AlP3 (R-3m) by hybrid DFT (HSE06) → density of states within about 0.2 eV of the Fermi level 0.027 states/eV per atom
Zr<sub>2</sub>RuIn (P4/mmm, #123) by revTPSS → density of states within about 0.2 eV of the Fermi level 0.825 states/eV per atom, mean Fermi velocity 2.777 10⁵ m/s
TaNbW<sub>2</sub>C<sub>3</sub> (R3m, #160) by WC → density of states within about 0.2 eV of the Fermi level 0.435 states/eV per atom
FePdNi (I4mm) by mBEEF → density of states within about 0.2 eV of the Fermi level 0.627 states/eV per atom, mean Fermi velocity 4.865 10⁵ m/s, spin polarisation near the Fermi level -48.82 %, largest spin moment on one atom 3.103 μB
Nb2Ru (P-3m1), at 6 GPa by HISS → density of states within about 0.2 eV of the Fermi level 0.284 states/eV per atom
Ca<sub>2</sub>MgSnN (P4/mmm, #123) by DFT-PBEsol (remark: doubtful) → density of states within about 0.2 eV of the Fermi level 0.458 states/eV per atom
GaAlPN (P-4m2) by r2SCAN+D3(BJ) → density of states within about 0.2 eV of the Fermi level 0.057 states/eV per atom
TiIrGeSi (Cmmm, #65), using the RuIrGeSi cell parameters by r2SCAN+SOC → density of states within about 0.2 eV of the Fermi level 0.641 states/eV per atom
IrO2 (P42/mnm), -2% uniaxial strain along [110] by DFT (r2SCAN) → density of states within about 0.2 eV of the Fermi level 0.467 states/eV per atom, Drude plasma energy (mean over directions) 3.900 eV, resistivity times mean free path, ρλ (mean over directions) 12.12 10⁻¹⁶ Ω m², energy relative to the unstrained cell 6.543 meV/atom, uniaxial stress, positive in tension -10.16 GPa
Zr<sub>3</sub>VO (Pm-3m, #221) by PBEsol+U → density of states within about 0.2 eV of the Fermi level 0.906 states/eV per atom, shear modulus (Hill average) 64.28 GPa, Young's modulus (Hill average) 168.8 GPa, elastic constant C11 229.7 GPa, elastic constant C12 110.8 GPa, elastic constant C44 67.70 GPa
Ti<sub>6</sub>ZnGa (Pm-3, #200) by SCAN → density of states within about 0.2 eV of the Fermi level 0.723 states/eV per atom
In<sub>2</sub>Au<sub>4</sub>AsBi (Fmmm, #69), using the In<sub>2</sub>Au<sub>4</sub>SbBi cell parameters by DFT (r2SCAN) (remark: doubtful) → density of states within about 0.2 eV of the Fermi level 0.466 states/eV per atom
Ba<sub>2</sub>RuRhGe<sub>2</sub> (P-4m2, #115), +1% axial strain in the [100] direction by DFT (r2SCAN) → density of states within about 0.2 eV of the Fermi level 0.819 states/eV per atom, energy relative to the unstrained cell 0.858 meV/atom, uniaxial stress, positive in tension 0.936 GPa
TiNb<sub>2</sub>Mo<sub>3</sub> (Cmm2, #35), +3.6% (100) biaxial strain by DFT-PBEsol → density of states within about 0.2 eV of the Fermi level 1.061 states/eV per atom, energy relative to the unstrained cell 41.24 meV/atom, mean in-plane stress, positive in tension 10.57 GPa
Ti6ZnSn2 (P-62m) by hybrid DFT (HSE06) → density of states within about 0.2 eV of the Fermi level 0.667 states/eV per atom
SrNi<sub>2</sub>Si<sub>2</sub> (I4/mmm, #139) by WC → density of states within about 0.2 eV of the Fermi level 0.595 states/eV per atom